Computed values

* LuAlCO in R-3m: HSE formation energy -1.79 eV per atom
* MgCdTeS in Pm: BLYP formation energy -0.87 eV per atom
* SnCoLa2 in R3m: r2SCAN+rVV10 formation energy -0.28 eV per atom
* PtCoHf2Ge2 in P3m1: GGA-PBEsol formation energy -0.79 eV per atom
* GaCoS in Pmn2_1: PET-OMat-S (machine-learned potential) formation energy -0.35 eV per atom
* RuW2Ti2 in I4/mmm: r²SCAN formation energy -0.39 eV per atom
* Zr2CdN in R-3m: LAK (remark: doubtful: it includes the strain energy of another functional's geometry) formation energy -0.98 eV per atom
* Sn4Mg2Se5Te in P3m1: r²SCAN formation energy -0.66 eV per atom
* ZnAu2Ti in Fm-3m: rev-vdW-DF2 (remark: doubtful: it includes the strain energy of another functional's geometry) formation energy -0.39 eV per atom
* Co3TiB in Pm-3m: r²SCAN formation energy -0.19 eV per atom
* Li2GeO3 in P2_12_12_1: LDA (remark: doubtful: it includes the strain energy of another functional's geometry) formation energy -2.14 eV per atom
* InYSe3 in R3m: MACE-MPA-0+D3(BJ) (machine-learned potential) formation energy -1.21 eV per atom
* Ru5Ni in P-6m2: r²SCAN formation energy 0.06 eV per atom
* Hf3SrBaSe8 in Cm: r2SCAN+D3(BJ) formation energy -1.77 eV per atom
* Ga2Ir in Fm-3m: SCAN formation energy -0.48 eV per atom
* D019 AlZr3: r²SCAN formation energy -0.31 eV per atom
* BAl4As4Sb in Imm2: LDA (remark: doubtful: it includes the strain energy of another functional's geometry) formation energy -0.17 eV per atom
* Ru2MoNb3 in Cmmm: GGA-PBEsol formation energy -0.22 eV per atom
* BeMg3Se4 in P-43m: PET-OMAD-S (machine-learned potential) formation energy -1.07 eV per atom
* CdCu2O3 in Pmmn: PBEsol+D3(BJ) (remark: doubtful: it includes the strain energy of another functional's geometry) formation energy -0.71 eV per atom
* GaAlIn4N6 in Pm: GGA-PBEsol formation energy -0.28 eV per atom
* Hg2Zn3Se4Te in R3m: r2SCAN+D3(BJ) formation energy -0.50 eV per atom
* Mo3TaW2 in P4mm: HSE formation energy -0.09 eV per atom
* ordered Ge0.7Si0.3 in R3m: r2SCAN+SOC (remark: doubtful: it includes the strain energy of another functional's geometry) formation energy 0.01 eV per atom